Simulation summary

With HSE06 (partly with r²SCAN force constants) + T-matrix and Boltzmann transport, we obtain for a Ni atom occupying an Al lattice site (NiAl) in aluminum nitride (q = -2, S = 1/2, n$_{def}$ = 1 × 10²⁰ cm⁻³, no scattering by free electrons or holes) (remark: the same calculation in r2SCAN missed its lab check on dopants that give free carriers; leaves out scattering by the defect's spin or reorientation; rough, as an atom is too loosely held to be harmonic) a mean phonon-defect scattering rate from the mass change alone (2 THz) of 0.18 ns⁻¹, a mean phonon-defect scattering rate from the mass change alone (3 THz) of 1.1 ns⁻¹, a mean phonon-defect scattering rate from the mass change alone (4 THz) of 4.9 ns⁻¹, a mean phonon-defect scattering rate from the mass change alone (6 THz) of 72 ns⁻¹, a mean phonon-defect scattering rate from the mass change alone (8 THz) of 54 ns⁻¹ and a mean phonon-defect scattering rate from the mass change alone (12 THz) of 44 ns⁻¹.
With HSE06 (partly with r²SCAN force constants) + T-matrix and Boltzmann transport, we obtain for a C atom occupying an In lattice site (CIn) in indium(III) phosphide (off-centre C configuration, q = -1, n$_{def}$ = 1 × 10^20 cm^-3, phonon–electron scattering omitted) (remark: the same calculation in r2SCAN missed its lab check on dopants that give free carriers; rough, as its electronic state depends on the k-points) a mean phonon-defect scattering rate from the mass change alone (0.5 THz) of 0.035 ns⁻¹, a mean phonon-defect scattering rate from the mass change alone (1 THz) of 0.59 ns⁻¹, a mean phonon-defect scattering rate from the mass change alone (1.5 THz) of 3.5 ns⁻¹, a mean phonon-defect scattering rate from the mass change alone (2 THz) of 14 ns⁻¹ and a mean phonon-defect scattering rate from the mass change alone (3 THz) of 73 ns⁻¹.
Calculations on Be on Ga's site in β-Ga2O3 (space group C2/m) (tetrahedral Ga site, charge +1, no free-carrier scattering, 1e20 defects/cm³) with PBEsol (partly with r²SCAN force constants) + T-matrix and Boltzmann transport (remark: the same calculation in r2SCAN missed its lab check on dopants that give free carriers) yield a mean phonon-defect scattering rate from the mass change alone (1.5 THz) of 0.32 ns⁻¹, a mean phonon-defect scattering rate from the mass change alone (2 THz) of 1.1 ns⁻¹, a mean phonon-defect scattering rate from the mass change alone (3 THz) of 5.3 ns⁻¹, a mean phonon-defect scattering rate from the mass change alone (4 THz) of 20 ns⁻¹ and a mean phonon-defect scattering rate from the mass change alone (6 THz) of 48 ns⁻¹.
Calculations on a Si atom occupying a Te lattice site (SiTe) in zinc telluride ([defect] = 1×10²⁰ cm⁻³, q = -2, ignoring scattering from mobile carriers) with PBEsol (partly with r²SCAN force constants) + T-matrix and Boltzmann transport (remark: the same calculation in r2SCAN missed its lab check on dopants that give free carriers; the change in the bonds probably reaches beyond the atoms calculated) yield a mean phonon-defect scattering rate from the mass change alone (0.5 THz) of 0.056 ns⁻¹, a mean phonon-defect scattering rate from the mass change alone (1 THz) of 1.1 ns⁻¹, a mean phonon-defect scattering rate from the mass change alone (1.5 THz) of 8.3 ns⁻¹ and a mean phonon-defect scattering rate from the mass change alone (2 THz) of 26 ns⁻¹.